Computed values

- VW3(110) slab in Fm-3m, No. 225, d_slab = 6.6 Å: r2SCAN meta-GGA surface energy γ 3.54 J/m²
- In4AlN5 in I-4m2, (100) surface, 6.9 Å film: DFT (PBEsol) (remark: doubtful: the cells may differ in a second way, such as a distortion that only some of them made, so their differences needn't come from the stated change) surface energy γ 1.56 J/m²
- Y3PdAg2 in P-3m1, (11-20) surface, 10.0 Å film: HSE06 hybrid DFT (remark: doubtful: it includes the strain energy of another functional's geometry) surface energy γ 1.01 J/m²
- ordered Ga0.2Al0.8P0.8As0.2(010) slab in Imm2, No. 44, d_slab = 9.7 Å: DFT (PBEsol) surface energy γ 0.97 J/m²
- HfAuAl(10-10) slab in P-62m, No. 189, d_slab = 17.5 Å: r2SCAN meta-GGA surface energy γ 2.08 J/m²
- CaVGe3(11-20) slab in P6_3/mmc, No. 194, d_slab = 9.2 Å: SevenNet-0 (machine-learned potential) surface energy γ 1.02 J/m²
- MgRhSi2(010) slab in Cmcm, No. 63, d_slab = 4.5 Å: DFT (PBEsol) surface energy γ 1.40 J/m²
- SrMgPt2Sn(100) slab in I-4m2, No. 119, d_slab = 6.5 Å: r2SCAN meta-GGA surface energy γ 1.01 J/m²
- CuGeNO(010) slab in Pmc2_1, No. 26, d_slab = 20.2 Å: DFT (PBEsol) surface energy γ 1.40 J/m²
- Au2AgCuIn(11-20) slab in R3m, No. 160, d_slab = 8.9 Å: r2SCAN meta-GGA surface energy γ 0.61 J/m²
- Ag2Au2AsF in Fdd2, (010) surface, 3.6 Å film: GAM (remark: doubtful: it includes the strain energy of another functional's geometry) surface energy γ 0.17 J/m²
- GaAlBAs3(010) slab in Cm, No. 8, d_slab = 5.6 Å: r²SCAN+rVV10 surface energy γ 0.98 J/m²
- Pt5Ag6(100) slab in C2/m, No. 12, d_slab = 9.1 Å: DFT (PBEsol) surface energy γ 1.82 J/m²
- SrCoAsO6(11-20) slab in P312, No. 149, d_slab = 4.9 Å: r2SCAN meta-GGA surface energy γ 0.63 J/m²
- HfPtGe(001) slab in Pnma, No. 62, d_slab = 7.6 Å: WC (remark: doubtful: it includes the strain energy of another functional's geometry) surface energy γ 2.27 J/m²
- SrSn2Te3(110) slab in Pmc2_1, No. 26, d_slab = 12.1 Å: HSE06 hybrid DFT surface energy γ 0.26 J/m²
- Au2Pd3Sn2(001) slab in C2/m, No. 12, d_slab = 13.0 Å: r²SCAN+SOC (remark: doubtful: it includes the strain energy of another functional's geometry) surface energy γ 0.87 J/m²
- CaZnAsH in R-3m, (11-20) surface, 8.2 Å film: HISS (remark: doubtful: it includes the strain energy of another functional's geometry) surface energy γ 0.70 J/m²
- Y2PdAuAl4(010) slab in Amm2, No. 38, d_slab = 6.5 Å: r2SCAN meta-GGA surface energy γ 1.55 J/m²
- Sc2MnFeCGe2 in Cm, (010) surface, 9.2 Å film: DFT (PBEsol) surface energy γ 2.24 J/m²
- SrMg2As2(11-20) slab in P-3m1, No. 164, d_slab = 8.8 Å: HSE06 hybrid DFT surface energy γ 0.82 J/m²
- AuAg2In in I4/mmm, (100) surface, 8.2 Å film: r²SCAN+SOC (remark: doubtful: it includes the strain energy of another functional's geometry) surface energy γ 0.98 J/m²
- PdSn4(100) slab in P4/nbm, No. 125, d_slab = 12.9 Å: r2SCAN meta-GGA surface energy γ 0.66 J/m²
- TiTaNi2Si2 in Amm2, (010) surface, 3.9 Å film: r2SCAN meta-GGA surface energy γ 2.27 J/m²
- Hf4NbC5(100) slab in I4/m, No. 87, d_slab = 7.2 Å: DFT (PBEsol) surface energy γ 2.73 J/m²
- YCoSn(100) slab in Pnma, No. 62, d_slab = 7.2 Å: DFT-LDA (remark: doubtful: it includes the strain energy of another functional's geometry) surface energy γ 1.58 J/m²
- TlHfSe2Cl(100) slab in P2_1/m, No. 11, d_slab = 8.2 Å: r²SCAN+rVV10 surface energy γ 0.25 J/m²
- LaYBi2(11-20) slab in R-3m, No. 166, d_slab = 11.3 Å: TM (remark: doubtful: it includes the strain energy of another functional's geometry) surface energy γ 1.07 J/m²
- Ca2Mg4Zn in R-3m, (0001) surface, 7.4 Å film: PBEsol+D3(BJ) (remark: doubtful: it includes the strain energy of another functional's geometry) surface energy γ 0.92 J/m²
- Sc5RuAl4(110) slab in P4/mmm, No. 123, d_slab = 9.3 Å: optPBE-vdW (remark: doubtful: it includes the strain energy of another functional's geometry) surface energy γ 1.52 J/m²
- Mg3BN3 in P63/m, (0001) surface, 6.7 Å film: r²SCAN+D4 surface energy γ 0.90 J/m²
- NiAuSn4(001) slab in P2_1/c, No. 14, d_slab = 13.2 Å: DFT (PBEsol) surface energy γ 0.43 J/m²